First-principles data

interface of KTa$_{0.25}$Nb$_{0.75}$O$_3$ with PbHfO$_3$ grown on KTa$_{0.25}$Nb$_{0.75}$O$_3$(001)
functional: a dielectric-dependent hybrid + spin-orbit coupling
remark: this method failed a lab check: barrier for electrons
E$_c$(second layer) - E$_c$(first layer): 0.773 eV